Cu(110) surface carrying 8.4 adsorbed sulfur atoms per nm², with no termination before adsorption, lateral cell area of 0.72 nm²
functional: r²SCAN+rVV10
remark: a rebuilt layer, which a real surface needn't reach
mean Bader charge (added S bonded to 4 Cu): -0.68 e
mean S-Cu bond length (added S bonded to 4 Cu): 2.263 Å

monoclinic Hf0.5Zr0.5O2, space group P21/c, doped with magnesium (3.12% of cation sites) and containing 1.56% compensating oxygen vacancies, εxx = εyy = -2% referred to the polar phase's (001) plane, this phase's own lowest-energy orientation, one SQS realization, Zr16Hf15MgO63
functional: LDA
remark: not checked against measurements
calculated band gap (counting any defect levels): 3.7 eV

gaseous SiH2F, name: fluorosilyl radical
functional: binary-encounter-Bethe (BEB) theory on Hartree-Fock orbitals with an ωB97M-V threshold
remark: not checked against measurements
electron-impact ionization rate coefficient (Maxwellian electrons, kT = 2 eV): 1.7e-16 m³/s
electron-impact ionization rate coefficient (Maxwellian electrons, kT = 3 eV): 1.2e-15 m³/s
electron-impact ionization rate coefficient (Maxwellian electrons, kT = 5 eV): 6.6e-15 m³/s
electron-impact ionization rate coefficient (Maxwellian electrons, kT = 10 eV): 3.2e-14 m³/s

an O vacancy near the interface of amorphous SiO2 on amorphous InGaZnO4 (model 2), 3.2 Å into the amorphous InGaZnO4 from interface 1, at a site bonded to 2 Ga + 1 Zn
functional: HSE06
remark: one site in one model; shallow levels aren't counted; a nearby site is lower; a lower state of another sort isn't counted; a lower structure may be missing
stable charge with the Fermi level at the VBM of amorphous InGaZnO4: 2 e
stable charge with the Fermi level at the CBM of amorphous InGaZnO4: 0.00 e